Calculated properties

Within HSE06 on r2SCAN geometries, a Ga atom (bonded to 4 O; 3.69 Å from the defect) at interstitial H (charge +1; as a hydroxyl; nearest metals Ga at 2.4 Å, Zn at 2.4 Å, Ga at 2.9 Å, Zn at 3.0 Å and In at 3.3 Å) in amorphous In-Ga-Zn oxide (In:Ga:Zn = 2:1:2) (remark: such values missed their lab check; a learned potential made the glass) is found to have a ⁷¹Ga quadrupolar coupling constant C_Q of -15.5 MHz. A Ga atom (bonded to 5 O; to 4 O without the defect; 2.40 Å from the defect) at interstitial H (charge -1; as a hydroxyl; nearest metals Ga at 2.4 Å, Ga at 2.4 Å, In at 3.0 Å, In at 3.0 Å and Zn at 3.3 Å) in amorphous In-Ga-Zn-O (In:Ga:Zn = 3:1:1) was studied in r2SCAN (remark: such values missed their lab check; a learned potential made the glass; metals trap two of the electrons, and in HSE06 such forms are almost never as stable as charge +1; includes a lasting rearrangement of the glass), where its ⁷¹Ga quadrupolar coupling constant C_Q equals 7.9 MHz and its asymmetry η_Q of the quadrupole coupling tensor equals 0.56. A Ga atom (bonded to 4 O; 3.42 Å from the defect) at interstitial H (charge +1; as a hydroxyl; nearest metals Ga at 2.5 Å, Ga at 2.5 Å, Ga at 2.8 Å, Zn at 3.1 Å and Zn at 3.3 Å) in amorphous GaZnO_x (Ga/Zn = 5/1) was studied in r2SCAN (remark: such values missed their lab check; a learned potential made the glass), where its ⁷¹Ga quadrupolar coupling constant C_Q equals 20.7 MHz and its asymmetry η_Q of the quadrupole coupling tensor equals 0.10. Within r2SCAN, a Ga atom (bonded to 4 O; to 5 O without the defect; 2.10 Å from the defect) at an O vacancy (charge 0; the missing O was bonded to 3 Ga; nearest metals Ga at 2.1 Å, Ga at 2.1 Å, Ga at 2.3 Å, Ga at 3.0 Å and Ga at 3.2 Å) in non-crystalline Ga2O3 (remark: such values missed their lab check; a learned potential made the glass) is found to have a ⁷¹Ga quadrupolar coupling constant C_Q of 16.6 MHz and an asymmetry η_Q of the quadrupole coupling tensor of 0.25. Within LAK on r2SCAN geometries, a Ga atom (bonded to 6 O; 3.65 Å from the defect) at interstitial H (charge +1; as a hydroxyl; nearest metals Zn at 2.5 Å, Zn at 2.5 Å, In at 2.7 Å, In at 2.7 Å and In at 2.7 Å) in amorphous In-Ga-Zn-O (In:Ga:Zn = 1:1:2) (remark: such values missed their lab check; a learned potential made the glass; includes a lasting rearrangement of the glass) is found to have a ⁷¹Ga quadrupolar coupling constant C_Q of 13.1 MHz. A Ga atom (bonded to 4 O; 3.59 Å from the defect) at an O vacancy (charge 0; the missing O was bonded to 4 Zn; nearest metals Zn at 1.6 Å, Zn at 1.8 Å, Zn at 1.8 Å, Zn at 2.9 Å and Zn at 3.1 Å) in amorphous In-Ga-Zn-O (In:Ga:Zn = 1:3:6) was studied in r2SCAN (remark: such values missed their lab check; a learned potential made the glass), where its ⁷¹Ga quadrupolar coupling constant C_Q equals 16.7 MHz and its asymmetry η_Q of the quadrupole coupling tensor equals 0.41. A Ga atom (bonded to 4 O; to 5 O without the defect; 2.79 Å from the defect) at an O vacancy (charge +2; the missing O was bonded to 2 In and 1 Ga; nearest metals In at 2.1 Å, In at 2.4 Å, Ga at 2.8 Å, Ga at 3.1 Å and Zn at 3.3 Å) in amorphous In-Ga-Zn-O (In:Ga:Zn = 2:3:1) was studied in LAK on r2SCAN geometries (remark: such values missed their lab check; a learned potential made the glass; includes a lasting rearrangement of the glass), where its ⁷¹Ga quadrupolar coupling constant C_Q equals 17.7 MHz. A Ga atom (bonded to 4 O; 3.90 Å from the defect) at an O vacancy holding one H (charge +1; as H on metal; the missing O was bonded to 1 In and 2 Ga; nearest metals Ga at 1.8 Å, Ga at 2.2 Å, In at 3.3 Å, In at 3.4 Å and Ga at 3.5 Å) in amorphous In-Ga-Zn-O (In:Ga:Zn = 1:2:1) was studied in r2SCAN (remark: such values missed their lab check; a learned potential made the glass), where its ⁷¹Ga quadrupolar coupling constant C_Q equals 15.8 MHz and its asymmetry η_Q of the quadrupole coupling tensor equals 0.76. A Ga atom (bonded to 4 O; 3.52 Å from the defect) at an O vacancy holding two H (charge 0; as two H on metals; the missing O was bonded to 2 In and 1 Ga; nearest metals Ga at 1.9 Å, Ga at 2.7 Å, In at 2.9 Å, Ga at 3.2 Å and In at 3.3 Å) in amorphous In-Ga oxide (In:Ga = 1:2) was studied in HSE06 on r2SCAN geometries (remark: such values missed their lab check; a learned potential made the glass), where its ⁷¹Ga quadrupolar coupling constant C_Q equals 16.1 MHz. A Ga atom (bonded to 4 O; 2.53 Å from the defect) at interstitial H (charge -1; as H on metal; nearest metals Ga at 1.7 Å, Zn at 1.9 Å, Ga at 2.5 Å, Ga at 2.6 Å and Ga at 3.2 Å) in amorphous In-Ga-Zn-O (In:Ga:Zn = 1:4:1) was studied in LAK on r2SCAN geometries (remark: such values missed their lab check; a learned potential made the glass; usually not the lowest form at this charge), where its ⁷¹Ga quadrupolar coupling constant C_Q equals -24.3 MHz. Within LAK on r2SCAN geometries, a Ga atom (bonded to 4 O; 3.55 Å from the defect) (the lower in coupling of 2 such) at interstitial H (charge +1; as a hydroxyl; nearest metals Zn at 2.4 Å, In at 2.5 Å, Zn at 2.6 Å, Ga at 2.8 Å and Zn at 3.5 Å) in amorphous In-Ga-Zn-O (In:Ga:Zn = 1:3:2) (remark: such values missed their lab check; a learned potential made the glass; the sign means little, as η is near 1) is found to have a ⁷¹Ga quadrupolar coupling constant C_Q of 5.5 MHz. Within LAK on r2SCAN geometries, a Ga atom (neighbours O at 1.80, 1.85 and 1.86 Å; H at 1.68 Å; nearest metal Ga at 3.08 Å; 1.68 Å from the defect) at an O vacancy holding two H (charge 0; as two H on metals; the missing O was bonded to 3 Ga; nearest metals Ga at 1.9 Å, Ga at 2.0 Å, Ga at 2.1 Å, Ga at 3.7 Å and Ga at 3.9 Å) in amorphous InGaO_x (In/Ga = 1/5) (remark: such values missed their lab check; a learned potential made the glass; the sign means little, as η is near 1) is found to have a ⁷¹Ga quadrupolar coupling constant C_Q of 15.9 MHz and an asymmetry η_Q of the quadrupole coupling tensor of 0.93. A Ga atom (bonded to 4 O; 3.14 Å from the defect) at an O vacancy with one H 2.2 Å away (charge -1; as H on metal; the missing O was bonded to 2 In and 1 Ga; the metals nearest to the vacant site are In at 1.4 Å, In at 1.9 Å, Ga at 2.9 Å, Zn at 3.0 Å and Ga at 3.1 Å) in amorphous InGaZnO4 of low density (5.53 g/cm³) was studied in LAK on r2SCAN geometries (remark: such values missed their lab check; a learned potential made the glass; it may ionize in a larger cell; metals trap two of the electrons, and in HSE06 such forms are almost never as stable as charge +1), where its ⁷¹Ga quadrupolar coupling constant C_Q equals -19.0 MHz. Within HSE06 on r2SCAN geometries, a Ga atom (bonded to 5 O; 3.97 Å from the defect) at an O vacancy (charge +2; the missing O was bonded to 2 Ga and 1 Zn; nearest metals Zn at 2.2 Å, Ga at 2.9 Å, Ga at 3.4 Å, Ga at 3.4 Å and Zn at 3.4 Å) in amorphous Ga-Zn oxide (Ga:Zn = 2:1) (remark: such values missed their lab check; a learned potential made the glass; includes a lasting rearrangement of the glass) is found to have a ⁷¹Ga quadrupolar coupling constant C_Q of 18.3 MHz. Within r2SCAN, a Ga atom (neighbours O at 1.87, 1.89, 1.90 and 1.93 Å; H at 1.86 Å; nearest metal In at 3.12 Å; 1.86 Å from the defect) at an O vacancy holding one H (charge -1; as H on metal; the missing O was bonded to 2 In and 1 Ga; nearest metals Ga at 1.9 Å, In at 2.1 Å, In at 2.3 Å, In at 3.2 Å and Ga at 3.3 Å) in amorphous InGaO_x (In/Ga = 2/1) (remark: such values missed their lab check; a learned potential made the glass; metals trap two of the electrons, and in HSE06 such forms are almost never as stable as charge +1; the sign means little, as η is near 1) is found to have a ⁷¹Ga quadrupolar coupling constant C_Q of 9.6 MHz and an asymmetry η_Q of the quadrupole coupling tensor of 0.97. Within LAK on r2SCAN geometries, a Ga atom (bonded to 5 O; to 6 O without the defect; 2.82 Å from the defect) at an O vacancy with one H 2.3 Å away (charge -1; as H on metal; the missing O was bonded to 2 In and 2 Ga; the metals nearest to the vacant site are In at 1.8 Å, Ga at 2.2 Å, In at 2.4 Å, Ga at 2.4 Å and In at 2.8 Å) in amorphous In-Ga-Zn-O (In:Ga:Zn = 3:2:1) (remark: such values missed their lab check; a learned potential made the glass; metals trap two of the electrons, and in HSE06 such forms are almost never as stable as charge +1) is found to have a ⁷¹Ga quadrupolar coupling constant C_Q of 26.6 MHz. A Ga atom (bonded to 4 O; 2.81 Å from the defect) at an O vacancy (charge 0; the missing O was bonded to 2 Ga and 1 Zn; nearest metals Ga at 1.6 Å, Zn at 1.7 Å, Ga at 2.8 Å, Zn at 3.0 Å and Ga at 3.2 Å) in amorphous Ga-Zn oxide (Ga:Zn = 1:1) was studied in HSE06 on r2SCAN geometries (remark: such values missed their lab check; a learned potential made the glass; the sign means little, as η is near 1), where its ⁷¹Ga quadrupolar coupling constant C_Q equals 27.7 MHz. Within HSE06 on r2SCAN geometries, a Ga atom (bonded to 4 O; 2.77 Å from the defect) at interstitial H (charge -1; as a hydroxyl; nearest metals In at 2.6 Å, Ga at 2.7 Å, In at 2.8 Å, Ga at 2.8 Å and In at 2.8 Å) in amorphous In-Ga-Zn oxide (In:Ga:Zn = 2:2:1) (remark: such values missed their lab check; a learned potential made the glass; metals trap two of the electrons, and in HSE06 such forms are almost never as stable as charge +1; includes a lasting rearrangement of the glass) is found to have a ⁷¹Ga quadrupolar coupling constant C_Q of 14.4 MHz. Within HSE06 on r2SCAN geometries, a Ga atom (bonded to 4 O; 3.99 Å from the defect) at an O vacancy (charge +2; the missing O was bonded to 4 Zn; nearest metals Zn at 2.2 Å, Zn at 2.6 Å, Zn at 2.8 Å, Ga at 3.1 Å and Zn at 3.3 Å) in amorphous GaZnO_x (Ga/Zn = 1/2) (remark: such values missed their lab check; a learned potential made the glass; includes a lasting rearrangement of the glass) is found to have a ⁷¹Ga quadrupolar coupling constant C_Q of 12.3 MHz. A Ga atom (bonded to 5 O at 1.85 to 2.10 Å) in amorphous InGaO_x (In/Ga = 1/1) (pristine, quenched model 7) was studied in r2SCAN (remark: such values missed their lab check; a learned potential made the glass), where its ⁷¹Ga quadrupolar coupling constant C_Q equals -17.9 MHz and its asymmetry η_Q of the quadrupole coupling tensor equals 0.88.